Relaxed structures from a DFT study of these cases:
- an N dangling bond (backed by two Si) with added F near the interface of Si3N4 on the polar faces of Al0.25Ga0.75N
- an N dangling bond (backed by two Si) near the interface of Si3N4 on the polar faces of Al0.25Ga0.75N

They can include metastable forms and reference structures, such as a clean host or a free molecule. Learned potentials proposed many of the starting structures, and made any amorphous part.

A periodic cell (Al20FGa55H20N146Si50, charge -1, net moment 1 μB), relaxed in r2SCAN:
292
Lattice="11.4786 0 0 -0.4415 11.4701 0 -0.3003 -0.2072 23.7841" pbc="T T T"
H 7.267 10.33 0.022
N 10.189 1.196 0.501
N 0.037 6.624 0.541
N 9.172 4.406 0.697
N 6.985 1.981 0.8
N 3.829 2.709 0.847
N 0.748 3.521 0.847
N 6.073 5.025 0.793
N 2.119 8.895 0.834
N 10.554 9.677 0.818
N 4.3 11.078 0.779
N 8.294 7.365 0.917
N 5.235 8.04 0.909
N 1.63 0.413 0.956
N 3.095 5.803 0.955
N 7.461 10.421 1.009
Ga 8.741 2.494 1.243
Ga 10.134 7.849 1.319
Al 9.243 10.966 1.314
Ga 6.53 0.276 1.421
Ga 3.356 0.889 1.435
Al 0.399 1.678 1.357
Ga 5.68 3.186 1.405
Ga 10.948 4.871 1.399
Ga 7.827 5.566 1.445
Ga 1.781 7.045 1.365
Al 0.832 10.182 1.406
Ga 2.572 4.092 1.455
Al 4.755 6.269 1.455
Ga 6.98 8.631 1.533
Ga 3.894 9.329 1.488
N 9.223 10.933 3.232
N 0.355 1.752 3.274
N 8.786 2.512 3.257
N 10.962 4.843 3.314
N 10.097 7.838 3.284
N 0.856 10.07 3.318
N 6.522 0.202 3.371
N 3.487 0.95 3.384
N 5.657 3.318 3.364
N 2.572 4.053 3.405
N 7.82 5.545 3.37
N 4.819 6.329 3.375
N 1.731 7.11 3.368
N 6.942 8.61 3.444
N 3.891 9.317 3.415
Ga 1.68 0.44 3.912
Ga 10.093 1.238 3.938
Ga 6.994 2.01 3.927
Ga 9.198 4.284 3.947
Al 3.036 5.827 3.918
Ga 10.542 9.644 3.922
Ga 3.897 2.75 3.986
Ga 0.801 3.516 3.962
Al 6.082 5.054 3.971
Ga -0.037 6.607 3.985
Ga 8.327 7.34 3.969
Al 5.211 8.077 4.009
Al 2.133 8.852 3.99
Ga 7.451 10.431 3.963
Ga 4.34 11.14 4.03
N 2.996 5.841 5.844
N 1.692 0.455 5.886
N 10.095 1.223 5.89
N 6.985 1.954 5.898
N 3.892 2.746 5.927
N 0.774 3.541 5.916
N 9.251 4.298 5.898
N 6.102 5.041 5.855
N -0.032 6.557 5.936
N 8.333 7.359 5.905
N 5.188 8.128 5.888
N 2.162 8.85 5.892
N 10.534 9.649 5.873
N 7.42 10.452 5.915
N 4.366 11.125 5.981
Al 6.545 0.209 6.526
Ga 8.759 2.496 6.505
Ga 5.666 3.256 6.528
Ga 2.568 4.049 6.519
Al 10.983 4.8 6.514
Ga 7.87 5.556 6.489
Ga 4.77 6.318 6.513
Al 1.72 7.093 6.486
Ga 10.111 7.872 6.524
Ga 6.974 8.642 6.499
Al 3.89 9.363 6.521
Ga 0.829 10.141 6.544
Ga 9.209 10.911 6.536
Ga 3.451 0.96 6.559
Ga 0.384 1.734 6.55
N 6.535 0.212 8.426
N 8.757 2.499 8.444
N 10.997 4.789 8.406
N 7.824 5.554 8.422
N 1.73 7.094 8.373
N 6.942 8.625 8.44
N 3.921 9.327 8.409
N 3.422 0.998 8.519
N 0.419 1.696 8.517
N 5.63 3.282 8.482
N 2.614 4.004 8.477
N 4.827 6.314 8.47
N 10.107 7.91 8.462
N 0.845 10.186 8.514
N 9.211 10.909 8.485
Ga 9.202 4.312 9.011
Al 6.105 5.03 9.044
Ga -0.037 6.604 9.017
Ga 8.315 7.361 9.005
Al 5.221 8.088 9.028
Ga 10.089 1.23 9.099
Ga 6.978 1.995 9.083
Al 3.899 2.753 9.101
Ga 0.846 3.512 9.125
Ga 3.022 5.812 9.09
Ga 2.154 8.855 9.112
Ga 7.426 10.407 9.082
Ga 4.31 11.131 9.066
Al 1.717 0.448 9.161
Ga 10.559 9.69 9.19
N 9.201 4.318 10.925
N 6.126 4.998 10.934
N -0.01 6.648 10.932
N 8.346 7.387 10.909
N 5.211 8.084 10.912
N 10.07 1.291 11.035
N 7.037 1.978 11.046
N 3.906 2.759 10.996
N 2.968 5.839 11.034
N 7.427 10.411 11.038
N 4.265 11.047 11.003
N 1.684 0.446 11.075
N 0.828 3.488 11.117
N 2.182 8.805 11.076
N 10.558 9.752 11.203
Al 8.788 2.581 11.546
Ga 10.981 4.866 11.503
Ga 6.464 0.169 11.594
Al 0.354 1.7 11.644
Ga 5.672 3.225 11.63
Ga 7.861 5.623 11.558
Ga 4.786 6.27 11.562
Ga 10.101 7.897 11.601
Ga 6.984 8.596 11.561
Al 3.93 9.266 11.608
Ga 3.467 0.963 11.712
Al 1.672 7.07 11.675
Ga 2.611 4.052 11.787
Ga 9.128 11.025 11.758
Ga 0.944 10.116 11.871
H 0.243 1.491 13.215
H 3.651 1.102 13.279
N 8.936 2.955 13.334
N 6.098 0.024 13.426
N 10.816 5.205 13.408
N 6.982 8.286 13.445
N 8.077 5.777 13.459
N 5.016 6.112 13.456
N 1.399 7.152 13.542
N 9.997 7.814 13.492
N 4.061 8.696 13.551
N 5.593 3.143 13.724
N 2.974 4.273 13.652
N 9.029 -0.01 13.769
N 1.578 9.83 13.812
H 6.569 3.397 13.925
H -0.013 4.53 13.863
Si 9.17 4.58 13.873
H 4.262 9.629 13.949
Si 8.397 7.412 14
Si 5.492 7.625 14.045
Si -0.208 6.833 14.117
Si 4.571 4.655 14.219
H 0.458 2.674 14.292
Si 2.384 8.343 14.316
H 9.335 10.981 14.33
Si 5.646 1.359 14.473
Si 8.865 1.738 14.524
Si 6.974 11.189 14.481
N 0.558 3.422 14.985
N 7.298 1.393 15.134
Si 2.178 3.912 15.117
Si 0.9 10.598 15.112
N 1.542 0.798 15.373
N 9.268 4.378 15.512
N 10.67 10.645 15.503
N 10.162 1.839 15.641
N 3.38 2.745 15.707
N 8.459 7.84 15.708
N 4.68 0.482 15.775
N 5.684 7.67 15.754
N 6.603 10.185 15.788
N 4.737 4.831 15.95
N -0.371 6.784 15.865
Si 10.602 3.469 16.046
N 2.808 8.067 16.003
Si -0.096 0.809 16.104
Si 3.033 1.185 16.142
H 8.907 5.036 16.183
N 1.988 5.285 16.221
Si 7.041 8.591 16.297
Si 9.799 7.54 16.747
Si 4.55 3.343 16.848
Si 4.369 7.943 16.753
N 1.255 10.017 16.76
Si 5.282 10.875 16.79
H 6.499 2.144 16.999
Si 0.523 5.727 17.004
Si 3.463 5.396 17.053
Si -0.412 10.191 17.13
N 4.237 9.592 17.384
N -0.319 4.214 17.457
Si 2.496 9.173 17.454
N 5.709 2.383 17.605
F 9.017 3.049 17.555
N -0.213 0.316 17.834
N 2.593 1.351 17.789
H 6.793 6.019 17.751
N 10.27 8.899 17.774
N 9.369 6.397 17.94
N 6.856 0.121 18.044
N 4.067 6.707 17.951
N 7.075 8.776 18.01
N 3.491 4.005 18.054
H 2.034 0.613 18.189
N 0.59 6.751 18.436
Si 7.912 5.988 18.711
Si 7.38 10.365 18.745
Si 2.668 2.731 18.799
Si 9.949 3.801 18.813
Si 5.938 1.293 19.029
Si 10.555 6.449 19.216
N 2.112 8.843 19.189
Si 10.376 0.638 19.322
N 8.365 4.508 19.388
N 8.99 10.63 19.39
N 9.823 2.203 19.457
Si 10.115 9.254 19.485
Si 6.485 8.143 19.573
Si 4.255 6.286 19.686
N 4.989 -0.062 19.826
Si 1.587 7.258 19.787
N 1.326 3.001 19.86
N 10.904 4.927 19.898
N 3.825 2.297 19.972
N 5.404 4.92 20.059
N 2.554 5.864 20.121
N 7.475 6.905 20.131
N 4.878 7.943 20.124
N 9.906 7.732 20.164
N 6.639 9.765 20.184
N 6.39 2.486 20.273
N 2.148 0.31 20.371
Si 7.101 4.048 20.364
Si 1.067 4.624 20.443
N -0.02 9.866 20.431
Si 1.724 10.053 20.432
Si 4.879 3.381 20.625
Si 3.78 0.745 20.652
Si 4.782 9.74 20.664
Si 1.135 1.58 20.937
H -0.393 10.647 20.989
N 11.024 0.859 21.102
Si 8.695 7.377 21.324
N 0.704 7.366 21.431
H 0.156 8.225 21.383
N 3.138 9.87 21.541
Si 7.269 10.092 21.78
N 8.366 0.274 22.038
N 7.318 4.319 22.102
N 0.759 4.817 22.176
N 9.536 6.026 22.23
N 8.231 8.756 22.191
H 7.55 0.843 22.288
N 4.068 0.941 22.338
N 4.487 3.648 22.287
N 5.533 10.141 22.276
Si 9.807 1.246 22.394
N 1.668 2.287 22.426
N 10.1 3.025 22.413
H 5.441 6.145 22.431
Si -0.171 6.231 22.489
Si 8.949 4.402 22.699
Si 5.739 4.752 22.822
Si 4.048 10.824 22.809
Si 3.414 2.409 22.907
Si 0.362 3.345 22.902
H 1.893 8.666 23.596
H 10.188 9.446 23.578
H 7.94 7.312 23.689
H 4.963 7.887 23.672

A periodic cell (Al20FGa55H20N146Si50), relaxed in r2SCAN:
292
Lattice="11.4786 0 0 -0.4415 11.4701 0 -0.3003 -0.2072 23.7841" pbc="T T T"
H 7.253 10.32 0.008
N 10.176 1.201 0.472
N 0.019 6.641 0.558
N 9.163 4.408 0.679
N 6.969 1.981 0.787
N 3.804 2.709 0.846
N 0.731 3.514 0.848
N 6.064 5.027 0.807
N 2.109 8.899 0.836
N 10.543 9.681 0.816
N 4.288 11.08 0.769
N 1.616 0.417 0.928
N 8.286 7.368 0.911
N 5.225 8.041 0.911
N 3.083 5.807 0.961
N 7.451 10.421 0.994
Ga 8.719 2.504 1.242
Ga 10.118 7.862 1.337
Al 9.23 10.967 1.308
Ga 6.521 0.276 1.42
Ga 3.34 0.888 1.436
Al 0.386 1.674 1.358
Ga 5.667 3.185 1.409
Ga 10.931 4.871 1.405
Ga 7.821 5.568 1.448
Ga 1.774 7.052 1.383
Al 0.822 10.188 1.403
Ga 2.56 4.098 1.465
Al 4.745 6.271 1.466
Ga 6.97 8.63 1.534
Ga 3.886 9.332 1.489
N 9.214 10.936 3.226
N 0.347 1.75 3.271
N 8.779 2.514 3.25
N 10.954 4.844 3.315
N 10.089 7.842 3.293
N 0.849 10.076 3.315
N 6.516 0.202 3.367
N 3.477 0.949 3.381
N 5.649 3.316 3.364
N 2.564 4.054 3.41
N 7.816 5.545 3.37
N 4.812 6.329 3.382
N 1.723 7.113 3.376
N 6.937 8.611 3.443
N 3.886 9.319 3.415
Ga 1.673 0.441 3.921
Ga 10.085 1.239 3.939
Ga 6.987 2.009 3.931
Al 3.031 5.827 3.928
Ga 10.536 9.649 3.926
Ga 3.89 2.749 3.99
Ga 0.793 3.514 3.967
Ga 9.191 4.284 3.953
Al 6.077 5.054 3.974
Ga -0.045 6.608 3.992
Ga 8.32 7.341 3.976
Al 5.206 8.079 4.013
Al 2.127 8.857 3.994
Ga 7.444 10.431 3.965
Ga 4.334 11.141 4.031
N 1.688 0.457 5.891
N 10.092 1.224 5.891
N 6.984 1.953 5.9
N 3.891 2.746 5.93
N 0.77 3.54 5.92
N 9.248 4.297 5.901
N 6.103 5.039 5.858
N 2.994 5.84 5.851
N -0.036 6.556 5.942
N 8.33 7.357 5.911
N 5.188 8.128 5.892
N 2.16 8.851 5.895
N 10.531 9.649 5.877
N 7.418 10.452 5.917
N 4.365 11.126 5.981
Al 6.544 0.209 6.529
Ga 8.758 2.495 6.511
Ga 5.667 3.255 6.532
Ga 2.566 4.047 6.523
Al 10.979 4.798 6.522
Ga 7.869 5.554 6.496
Ga 4.771 6.317 6.516
Al 1.718 7.093 6.489
Ga 10.108 7.871 6.53
Ga 6.973 8.641 6.504
Al 3.89 9.363 6.523
Ga 0.827 10.141 6.547
Ga 9.207 10.913 6.54
Ga 3.45 0.959 6.561
Ga 0.38 1.734 6.557
N 6.539 0.211 8.432
N 10.995 4.786 8.417
N 7.829 5.549 8.431
N 1.73 7.092 8.377
N 6.949 8.622 8.447
N 3.926 9.325 8.411
N 3.426 0.995 8.522
N 0.42 1.696 8.526
N 8.761 2.498 8.452
N 5.636 3.279 8.489
N 2.616 4.002 8.482
N 4.832 6.311 8.474
N 10.107 7.907 8.47
N 0.848 10.186 8.517
N 9.214 10.912 8.491
Ga 9.202 4.308 9.027
Ga -0.036 6.6 9.021
Ga 8.317 7.353 9.016
Al 5.226 8.086 9.027
Ga 10.09 1.232 9.109
Ga 6.986 1.993 9.091
Al 3.904 2.749 9.098
Ga 0.847 3.512 9.131
Al 6.112 5.027 9.051
Ga 3.026 5.811 9.085
Ga 2.157 8.853 9.107
Ga 7.43 10.405 9.084
Ga 4.314 11.13 9.066
Al 1.721 0.448 9.162
Ga 10.561 9.689 9.186
N 9.203 4.309 10.947
N 6.139 4.994 10.945
N -0.008 6.64 10.941
N 8.349 7.371 10.925
N 5.221 8.082 10.913
N 3.917 2.754 10.994
N 2.978 5.839 11.031
N 7.438 10.408 11.044
N 4.274 11.044 11.007
N 1.694 0.446 11.08
N 10.077 1.294 11.053
N 7.052 1.976 11.061
N 0.833 3.49 11.131
N 2.189 8.801 11.072
N 10.565 9.75 11.203
Ga 10.977 4.863 11.516
Ga 6.474 0.165 11.593
Al 0.364 1.699 11.646
Al 8.797 2.579 11.581
Ga 5.68 3.22 11.624
Ga 7.871 5.61 11.593
Ga 4.795 6.269 11.556
Ga 10.105 7.896 11.596
Ga 6.993 8.592 11.56
Al 3.938 9.263 11.6
Ga 3.479 0.961 11.711
Al 1.68 7.066 11.665
Ga 2.627 4.052 11.769
Ga 9.139 11.022 11.753
Ga 0.953 10.112 11.855
H 0.254 1.481 13.221
H 3.684 1.109 13.282
N 6.116 0.025 13.43
N 8.952 2.954 13.388
N 10.807 5.205 13.433
N 6.996 8.286 13.448
N 8.088 5.76 13.513
N 5.041 6.114 13.452
N 1.408 7.145 13.537
N 10.001 7.817 13.489
N 4.074 8.691 13.548
N 3.023 4.269 13.63
N 5.62 3.137 13.729
N 9.042 -0.008 13.792
H 0.009 4.541 13.846
N 1.598 9.823 13.797
H 6.6 3.38 13.921
H 4.271 9.627 13.943
Si 9.177 4.569 13.953
Si 8.405 7.41 14.005
Si 5.506 7.625 14.041
Si -0.203 6.838 14.097
H 0.519 2.655 14.221
Si 4.613 4.655 14.207
Si 2.401 8.336 14.302
H 9.345 10.963 14.335
Si 5.658 1.356 14.468
Si 6.983 11.181 14.486
Si 8.878 1.721 14.559
N 0.618 3.403 14.921
Si 2.227 3.915 15.078
Si 0.92 10.582 15.094
N 7.306 1.381 15.159
N 1.555 0.782 15.377
N 10.688 10.619 15.491
N 9.311 4.322 15.616
N 10.191 1.831 15.69
N 3.39 2.74 15.702
N 8.468 7.838 15.709
N 4.683 0.472 15.774
N 5.692 7.659 15.754
N 6.603 10.173 15.787
N 4.759 4.824 15.947
N -0.366 6.777 15.851
Si 10.716 3.442 15.983
N 2.823 8.057 15.995
Si -0.073 0.767 16.107
Si 3.047 1.177 16.129
N 2.031 5.306 16.169
H 9.086 5.029 16.305
Si 7.047 8.58 16.295
Si 9.788 7.513 16.748
Si 4.38 7.939 16.749
N 1.273 9.993 16.738
Si 4.554 3.34 16.838
Si 5.282 10.865 16.78
Si 0.595 5.794 16.949
H 6.466 2.112 16.964
Si 3.49 5.405 17.031
Si -0.386 10.142 17.109
N -0.15 4.152 17.402
Si 2.512 9.161 17.44
N 4.244 9.584 17.39
N 5.701 2.374 17.594
H 6.811 6.048 17.74
N -0.165 0.257 17.831
N 2.601 1.355 17.789
N 10.275 8.873 17.767
N 9.381 6.337 17.914
N 6.85 0.116 18.031
F 8.951 2.265 17.985
N 3.472 4.007 18.036
N 4.05 6.712 17.957
N 7.079 8.775 18.002
H 2.084 0.595 18.206
N 0.608 6.754 18.405
Si 7.918 5.874 18.71
Si 7.366 10.357 18.723
Si 2.631 2.75 18.76
Si 5.952 1.292 19.008
Si 10.977 3.613 18.982
N 9.886 2.231 19.086
Si 10.546 6.431 19.168
N 2.099 8.851 19.18
Si 10.402 0.582 19.286
N 8.29 4.407 19.36
N 8.977 10.624 19.362
Si 10.105 9.233 19.47
Si 6.5 8.134 19.561
N 1.112 3.046 19.741
Si 4.276 6.318 19.693
N 4.948 0.01 19.795
Si 1.568 7.287 19.779
N -0.405 5 19.948
N 3.581 2.412 20.114
N 5.329 4.949 20.078
N 7.491 6.899 20.106
N 9.922 7.704 20.138
N 4.881 7.961 20.115
N 2.562 5.897 20.163
N 6.615 9.78 20.161
N 6.255 2.497 20.261
Si 7.052 4.046 20.344
N 2.118 0.31 20.359
N -0.038 9.863 20.423
Si 1.714 10.054 20.429
Si 4.793 3.423 20.635
Si 1.22 4.773 20.594
Si 4.776 9.766 20.644
Si 3.74 0.794 20.653
Si 1.099 1.546 20.945
N 10.971 0.905 21.019
H -0.423 10.615 21.002
Si 8.691 7.372 21.295
N 0.702 7.381 21.438
H 0.136 8.227 21.375
N 3.133 9.89 21.518
Si 7.261 10.107 21.755
N 8.346 0.307 21.995
N 7.288 4.302 22.1
N 8.245 8.779 22.14
N 9.54 6.024 22.211
H 7.533 0.848 22.314
N 4.037 0.951 22.335
N 4.461 3.675 22.312
N 0.797 4.856 22.268
N 5.525 10.172 22.251
Si 9.78 1.264 22.386
N 1.64 2.326 22.369
N 10.1 3.043 22.375
H 5.443 6.153 22.449
Si -0.185 6.262 22.53
Si 8.922 4.408 22.677
Si 5.732 4.757 22.839
Si 4.039 10.838 22.803
Si 3.405 2.425 22.91
Si 0.34 3.356 22.913
H 1.883 8.662 23.599
H 10.174 9.442 23.576
H 7.937 7.304 23.682
H 4.951 7.877 23.673

A periodic cell (Al20FGa55H20N146Si50), relaxed in r2SCAN:
292
Lattice="11.4786 0 0 -0.4415 11.4701 0 -0.3003 -0.2072 23.7841" pbc="T T T"
N 10.163 1.304 0.356
N 0.008 6.615 0.511
N 9.159 4.383 0.63
N 6.957 1.984 0.782
N 6.015 5.046 0.833
N 2.101 8.879 0.83
N 10.536 9.696 0.777
N 4.285 11.058 0.78
N 1.62 0.409 0.909
N 3.849 2.675 0.883
N 0.78 3.534 0.857
N 3.076 5.781 0.926
N 8.274 7.368 0.887
N 5.214 8.044 0.923
N 7.442 10.436 0.968
Ga 8.707 2.497 1.219
Al 9.22 10.996 1.242
Al 0.385 1.671 1.295
Ga 10.106 7.869 1.305
Ga 6.509 0.282 1.426
Ga 5.694 3.19 1.444
Ga 10.92 4.885 1.359
Ga 7.8 5.572 1.429
Ga 1.758 7.034 1.366
Al 0.816 10.181 1.388
Ga 3.342 0.855 1.458
Al 4.723 6.292 1.492
Ga 6.968 8.643 1.521
Ga 3.873 9.323 1.505
Ga 2.675 4.088 1.571
N 0.344 1.755 3.222
N 8.777 2.516 3.227
N 9.216 10.949 3.174
N 10.951 4.839 3.272
N 7.812 5.544 3.347
N 10.089 7.842 3.262
N 0.847 10.073 3.298
N 6.511 0.206 3.367
N 3.473 0.942 3.392
N 5.652 3.317 3.385
N 4.795 6.332 3.394
N 1.723 7.101 3.359
N 6.936 8.615 3.43
N 3.879 9.316 3.424
N 2.579 4.051 3.459
Ga 1.661 0.44 3.916
Ga 10.086 1.242 3.918
Ga 6.995 2.007 3.941
Ga 9.19 4.284 3.938
Ga 10.529 9.654 3.903
Ga 3.906 2.728 4.026
Ga 0.78 3.509 3.958
Al 6.075 5.059 3.982
Al 3.026 5.838 3.973
Ga -0.052 6.604 3.977
Ga 8.32 7.344 3.963
Al 5.206 8.085 4.02
Al 2.119 8.853 3.993
Ga 7.449 10.436 3.952
Ga 4.333 11.134 4.043
N 1.685 0.457 5.88
N 10.095 1.224 5.868
N 6.988 1.952 5.9
N 3.895 2.741 5.948
N 0.768 3.539 5.905
N 9.25 4.298 5.882
N 6.104 5.043 5.858
N 2.992 5.843 5.871
N -0.037 6.554 5.923
N 8.331 7.357 5.895
N 5.19 8.129 5.893
N 2.156 8.848 5.889
N 10.527 9.649 5.853
N 7.422 10.453 5.902
N 4.367 11.123 5.984
Al 6.548 0.207 6.535
Ga 8.764 2.496 6.509
Ga 5.675 3.257 6.544
Ga 2.562 4.043 6.536
Al 10.979 4.798 6.519
Ga 7.874 5.556 6.498
Ga 4.777 6.32 6.532
Al 1.711 7.095 6.501
Ga 10.107 7.873 6.524
Ga 6.978 8.643 6.506
Al 3.889 9.36 6.53
Ga 0.821 10.14 6.544
Ga 9.208 10.914 6.536
Ga 3.449 0.951 6.572
Ga 0.378 1.734 6.557
N 6.545 0.209 8.431
N 8.766 2.498 8.443
N 11 4.784 8.408
N 7.835 5.548 8.426
N 1.729 7.092 8.38
N 6.952 8.623 8.445
N 3.927 9.323 8.414
N 3.429 0.989 8.522
N 0.422 1.696 8.518
N 5.642 3.279 8.491
N 2.616 3.998 8.486
N 4.837 6.31 8.479
N 10.109 7.907 8.461
N 0.846 10.184 8.507
N 9.216 10.911 8.481
Ga 9.209 4.307 9.033
Ga -0.037 6.598 9.029
Ga 8.32 7.353 9.021
Al 5.23 8.086 9.037
Ga 10.092 1.231 9.113
Ga 6.994 1.991 9.098
Al 3.909 2.745 9.104
Ga 0.847 3.51 9.145
Al 6.118 5.026 9.061
Ga 3.028 5.811 9.095
Ga 2.156 8.855 9.117
Ga 7.436 10.405 9.095
Ga 4.321 11.127 9.079
Al 1.722 0.444 9.163
Ga 10.562 9.69 9.193
N 9.212 4.308 10.946
N 6.146 4.991 10.949
N -0.005 6.638 10.941
N 8.353 7.37 10.925
N 5.225 8.081 10.919
N 10.079 1.293 11.047
N 3.927 2.745 10.99
N 2.982 5.838 11.033
N 4.285 11.043 11.015
N 1.698 0.439 11.069
N 7.061 1.973 11.058
N 0.839 3.483 11.14
N 2.192 8.804 11.075
N 7.446 10.408 11.052
N 10.566 9.751 11.203
Ga 10.984 4.861 11.54
Ga 6.483 0.167 11.613
Al 8.805 2.579 11.592
Ga 5.688 3.213 11.632
Ga 7.88 5.607 11.605
Ga 4.801 6.264 11.568
Ga 10.109 7.895 11.605
Ga 6.999 8.592 11.571
Al 3.941 9.262 11.609
Ga 3.479 0.956 11.716
Al 0.367 1.685 11.652
Al 1.683 7.066 11.672
Ga 2.642 4.044 11.778
Ga 9.145 11.028 11.78
Ga 0.952 10.114 11.871
H 0.244 1.401 13.212
H 3.643 1.087 13.281
N 8.96 2.959 13.388
N 10.816 5.216 13.444
N 6.144 0.046 13.451
N 8.097 5.759 13.516
N 5.055 6.113 13.459
N 1.413 7.155 13.533
N 10.002 7.826 13.492
N 6.999 8.287 13.456
N 3.076 4.245 13.618
N 4.071 8.698 13.552
N 5.657 3.13 13.724
N 9.063 0.008 13.807
N 1.579 9.83 13.814
H 6.642 3.369 13.904
H 0.017 4.54 13.87
Si 9.194 4.571 13.972
Si 8.411 7.407 14.009
Si 5.506 7.628 14.044
H 4.272 9.63 13.953
Si -0.196 6.85 14.112
H 0.554 2.635 14.181
Si 4.653 4.641 14.213
Si 2.391 8.346 14.311
H 9.366 10.983 14.357
Si 5.696 1.37 14.501
Si 7.012 11.201 14.512
Si 8.912 1.759 14.597
N 0.643 3.404 14.851
Si 2.244 3.915 15.059
Si 0.9 10.591 15.115
N 7.336 1.394 15.195
N 1.556 0.787 15.384
N 10.671 10.647 15.518
N 9.315 4.306 15.622
N 10.219 1.878 15.718
N 3.419 2.732 15.698
N 8.47 7.828 15.715
N 4.708 0.479 15.792
N 5.683 7.671 15.755
N 6.622 10.184 15.811
N -0.326 6.821 15.856
Si 10.793 3.507 16.036
N 4.827 4.792 15.954
N 2.816 8.102 16.003
Si -0.069 0.804 16.132
Si 3.054 1.175 16.129
N 2.111 5.361 16.089
H 9.11 5.033 16.295
Si 7.049 8.579 16.288
Si 9.811 7.497 16.736
Si 4.579 3.318 16.85
Si 4.37 7.953 16.752
N 1.248 10.012 16.769
Si 5.292 10.87 16.807
Si 0.624 5.71 16.919
H 6.504 2.108 17.04
Si 3.524 5.382 16.998
Si -0.417 10.159 17.13
N -0.03 4.235 17.344
N 4.242 9.589 17.418
Si 2.497 9.179 17.451
N 5.726 2.373 17.652
N 2.598 1.325 17.779
H 6.799 5.767 17.761
N 10.278 8.853 17.772
N -0.201 0.282 17.86
N 9.35 6.294 17.887
N 4.075 6.692 17.936
F 8.86 2.328 18.002
N 3.487 3.997 18.031
N 7.061 8.738 18.002
N 6.848 0.104 18.082
H 2.018 0.591 18.157
N 0.593 6.67 18.452
Si 7.929 5.875 18.696
Si 7.362 10.324 18.746
Si 2.649 2.721 18.754
Si 5.927 1.289 19.069
Si 10.544 6.306 19.123
N 9.578 2.11 19.221
N 2.07 8.834 19.197
Si 10.348 0.579 19.291
N 8.979 10.568 19.385
Si 6.454 8.097 19.54
Si 10.102 9.179 19.474
N 8.282 4.433 19.572
Si 4.2 6.289 19.664
N 4.976 -0.085 19.841
Si 1.529 7.258 19.787
N 1.326 2.997 19.86
N 3.773 2.263 19.963
N 10.883 4.862 19.978
Si 9.689 3.612 20.115
N 5.288 4.916 20.085
N 2.509 5.854 20.128
N 7.45 6.848 20.078
N 9.91 7.627 20.101
N 4.846 7.912 20.119
N 6.605 9.71 20.17
N 2.114 0.29 20.417
N 6.314 2.516 20.354
Si 1.111 4.631 20.376
Si 6.892 4.147 20.46
N -0.066 9.842 20.462
Si 1.687 10.032 20.454
Si 3.76 0.714 20.657
Si 4.774 3.359 20.65
Si 4.761 9.7 20.653
Si 1.126 1.594 20.922
N 10.956 0.992 21.022
H -0.457 10.598 21.025
Si 8.68 7.346 21.26
H 0.124 8.215 21.41
N 0.668 7.352 21.454
N 3.113 9.844 21.545
Si 7.241 10.03 21.756
N 9.49 3.088 21.85
N 8.293 0.23 21.951
H 7.452 0.808 22.061
N 0.742 4.812 22.132
N 8.24 8.719 22.14
Si 9.646 1.315 22.247
N 7.095 4.535 22.162
N 9.475 6.011 22.209
N 4.141 0.896 22.334
N 4.4 3.652 22.312
N 5.516 10.058 22.277
N 1.807 2.249 22.416
Si -0.239 6.227 22.473
H 5.068 6.191 22.515
Si 8.732 4.469 22.675
Si 4.049 10.765 22.811
Si 5.545 4.843 22.876
Si 3.522 2.329 22.952
Si 0.927 3.493 23.051
H 10.192 9.444 23.536
H 1.886 8.648 23.592
H 7.926 7.325 23.658
H 4.929 7.886 23.686
H 6.883 10.161 23.776
